Computed values

monoclinic HfO2 [P2_1/c], N_O-Sc_Hf associate, charge state +1, 3-fold coordinated O site, C1 symmetry by r2SCAN meta-GGA -> bond length r(N–O) in the defect centre 1.403 Å, total magnetic moment (spin contribution) 1 Bohr magnetons
ordered Hf0.5Zr0.5O2 [Pc], point defect N_i, polar o-phase, alternating Hf/Zr (001) layers, q = -1, 3-coordinate O site, defect point group C1 by r2SCAN meta-GGA -> bond length r(N–O) in the defect centre 1.471 Å, total magnetic moment (spin contribution) 0 Bohr magnetons